Calculations on the band of the bend of OH bonded to Si (mixed with the Si-O stretch of OH bonded to Si; the higher in wavenumber of 2 such; one mode per cell) at the reacting site before the step O-HfCl3* + HCOOH → O-HfCl2(O2CH)* + HCl (earlier: HfCl4 binds at O-H and loses Cl as HCl) on α-cristobalite SiO2(101) with 4.9 single silanols per nm² (1.6 nm² cell) with r2SCAN+rVV10 yield a relative weight of the specified vibration in the band of 57 %.

Calculations on the band of the Si-C stretch of CH3 bonded to Si (mixed with the wag of SiH2 bonded to C and Si; one mode per cell) at the reacting site after the step SiH3CH3(g) → SiH2CH3* + H* (at an adatom and the nearest rest atom (bare Si and bare Si)) on clean Si(111)-2×2 with adatoms (1.5 nm² cell) with r2SCAN+rVV10 (remark: the product may have lower forms) yield a relative weight of the specified vibration in the band of 74 %.

Calculations on the band of the symmetric stretch of H bonded to B and Mo (mixed with the antisymmetric Mo-B stretch of B bonded to four Mo; antisymmetric stretch of H bonded to B and Mo; the 3rd highest in wavenumber of 3 such; one mode per cell) at the reacting site after the step BH3 → BH2* + H* on bare Mo(110) (1.1 nm² cell) with r2SCAN+rVV10 (remark: the product may have lower forms) yield a relative weight of the specified vibration in the band of 35 %.